First-principles data

- titanium chromium oxide TiCrO4 (Cmmm, no. 65), (010) surface plane, d_slab = 13.0 Å: revPBE+U DOS within ~0.2 eV of E_F 0.290 states/eV per atom, spin polarization ratio near the Fermi energy 99.96 %, maximum local spin moment 2.663 μ_B
- L12 MnPt3, (111) surface plane, d_slab = 6.7 Å: PBEsol DOS within ~0.2 eV of E_F 1.115 states/eV per atom, spin polarization ratio near the Fermi energy 1.65 %, maximum local spin moment 3.939 μ_B